DFT results

When Ge on Zr's site next to interstitial O in monoclinic ZrO2 (space group P21/c) (charge +1, C1 symmetry) is calculated with PBEsol at r2SCAN's lattice, the d(O–O) at the defect is 1.348 Å.

We ran r2SCAN meta-GGA on interstitial O in hexagonal La2O3 (space group P-3m1) (charge 0, at a 6-fold site of O, Ci but nearly C2h symmetry) and found that its d(O–O) at the defect is 1.454 Å and its total spin moment m_spin is 0 μB.

We ran r2SCAN meta-GGA on interstitial O in MgO (space group Fm-3m) (charge +1, C2h symmetry) and found that its d(O–O) at the defect is 1.362 Å and its total spin moment m_spin is 1 μB.

We ran r2SCAN+rVV10 on an O atom (in O2; bonded to O) of reacted O3 (split into H2NO (with NH2 from the slab, with no bond to the surface) and O2 (on Ga)) on (10-10)-oriented GaN whose outermost Ga atoms each carry one NH2 and whose outermost N atoms each carry one H (θ = 1.01 nm⁻²) (remark: other products may be lower) and found that its length of the O–O bond is 1.38 Å and its z − z(top heavy atom of the adsorbate-free surface) is 0.7 Å.